Calculated properties

Crystal	System	Functional	Al-I distance in the transition state (breaking bond) [Å]	Magnitude of the transition state's imaginary frequency (rigid slab) [cm-1]	Net Bader charge on the adsorbate in the transition state [e]	Zero-point correction to the forward barrier [eV]
reaction Al(acac)I* → Al(acac)* + I* on Al/Cu-terminated η2-CuAl(001) (axes b < c < a)	acac: acetylacetonate	rev-vdW-DF2	3.22	20	-1.72	-0.02